DFT results

According to MACE-MPA-0 (machine-learned potential), Co$_2$FeSn (space group P4/mmm, #123) (biaxially strained by +1.6% in the (001) plane) has an E$_{strain}$ of 3.340 meV atom⁻¹ and an average in-plane stress (tensile positive) of 2.569 GPa.

According to MACE-MPA-0 (machine-learned potential), RuSc$_6$Te$_2$ (space group P$\bar{6}$2m, #189) (under uniaxial strain of -0.75% in the [1$\bar{1}$00] direction) has an E$_{strain}$ of 0.219 meV atom⁻¹ and a uniaxial normal stress (compression negative) of -0.420 GPa.

According to DFT (r2SCAN), CaCuFeGe$_2$ (space group I$\bar{4}$m2, #119) (biaxially strained by -2.4% in the (001) plane) (remark: not the ground state; doubtful) has an E$_{strain}$ of 7.322 meV atom⁻¹ and an average in-plane stress (tensile positive) of -2.782 GPa.

At the DFT (r2SCAN) level, BiIn$_2$NiPd (space group P3m1, #156) (biaxially strained by +1.5% in the (10$\bar{1}$0) plane) (remark: doubtful) shows an E$_{strain}$ of 1.907 meV atom⁻¹.

At the PET-OMat-S (machine-learned potential) level, Co$_2$Fe$_5$Ni (space group I4/mmm, #139) (biaxially strained by -2% in the (001) plane) shows an E$_{strain}$ of 4.260 meV atom⁻¹ and an average in-plane stress (tensile positive) of -2.853 GPa.

At the Stillinger-Weber (force field) level, Hg5Se4Te (space group P3m1) (-1.5% uniaxial strain along [0001], other dimensions held) shows an E$_{strain}$ of 1.626 meV atom⁻¹ and a uniaxial normal stress (compression negative) of -1.196 GPa.

According to PET-OMat-S (machine-learned potential), CoFe$_4$Ni$_2$ (space group Fmm2, #42) (biaxially strained by +1% in the (001) plane) has an E$_{strain}$ of 2.093 meV atom⁻¹ and an average in-plane stress (tensile positive) of 2.884 GPa.

At the PET-MAD-S 1.6 (machine-learned potential) level, PbGeSi (space group P-3m1) (-1.2% biaxial strain in the (0001) plane) shows an E$_{strain}$ of 2.471 meV atom⁻¹ and an average in-plane stress (tensile positive) of -1.259 GPa.